Computed values

We ran DFT (PBEsol) on ordered Sn0.75Si0.25S2 in P-4, no. 81 and found that its electron band mass is 0.35 m_0.

We ran r²SCAN+D3(BJ)-ATM on MgAl2Se3S in Cm and found that its electron band mass is 0.29 m_0.

When AlGa3S4Te2 in Cm, no. 8 is calculated with DFT (PBEsol) (remark: doubtful), the electron band mass is 0.36 m_0.

When Rb2Mg2AsSb in P4mm, no. 99 is calculated with optPBE-vdW, the electron band mass is 0.13 m_0.